DFT results

Formula & Symmetry & Case & Method & Remark & Result \\
\hline
tetragonal Mg$_{4}$VO$_{5}$ & No. 87 & - & PBEsol+SOC & not the ground state & highest spin moment of any atom 2.541 μB; max. abs. orbital moment on a single atom 0.031 μB \\
hexagonal ZrNi$_{3}$Ge$_{2}$ (10$\bar{1}$0) surface & No. 194 & 10.3 Å thin film & DFT (LDA) & doubtful: it includes the strain energy of another functional's geometry & specific surface energy 2.42 J/m2 \\
monoclinic IrNiRu$_{2}$Cu$_{2}$ & No. 12 & - & DFT (r2SCAN) & doubtful: it includes the strain energy of another functional's geometry & mixing enthalpy with respect to P$\bar{3}$m1 IrNi$_{3}$Cu$_{2}$ and P$\bar{3}$m1 IrRu$_{3}$Cu$_{2}$ 39.75 meV per atom \\
rhombohedral La$_{2}$RhSe (11$\bar{2}$0) surface & No. 166 & 6.2 Å thin film & DFT (PBEsol) & - & computed band gap 0.00 eV \\
rhombohedral VMo$_{6}$ (10$\bar{1}$1) surface & No. 166 & 11.2 Å thin film & DFT (LDA) & doubtful: it includes the strain energy of another functional's geometry & specific surface energy 3.65 J/m2 \\
La2Ir2Pt2P3 & I-4m2 & (100) surface, 6.1 Å film & HISS & doubtful: it includes the strain energy of another functional's geometry & specific surface energy 1.73 J/m2 \\
tetragonal MnCo$_{4}$Ga$_{5}$ (110) surface & No. 123 & 7.9 Å thin film & DFT (r2SCAN) & - & vacuum work function 4.64 eV \\
monoclinic MgZn$_{5}$O$_{6}$ & No. 6 & neutral vacant Zn site (site 2 of 5), 24-atom cell, chemical potentials of the pure elements & SCAN+rVV10 & doubtful: it includes the strain energy of another functional's geometry & formation energy 6.01 eV \\
rhombohedral Ba$_{2}$LuBiO$_{6}$ & No. 148 & Sn-for-Bi substitution, site fraction 1/4 & DFT (r2SCAN) & - & length of lattice vector a 6.036 Å; lattice parameter c 14.69 Å; avg. dopant–NN distance (6 neighbors) 2.077 Å; change in cell volume per atom -0.757 % \\
CoMnS3 & P21/m & (010) surface, 11.4 Å film & DFT (r2SCAN) & - & electronic density of states near the Fermi level (within about 0.2 eV) 0.309 states/eV per atom; spin polarisation of the electronic states near the Fermi level 96.89 %; highest spin moment of any atom 3.717 μB \\
tetragonal Ta$_{4}$Co$_{5}$Sb$_{5}$ & No. 82 & neutral vacant Ta site, supercell size: 28 atoms & LAK & - & total magnetic moment per cell 3 μB; highest spin moment of any atom 1.224 μB \\
hexagonal ZrTiCSe & No. 186 & - & DFT (LDA) & - & electronic density of states near the Fermi level (within about 0.4 eV) 0.295 states/eV per atom \\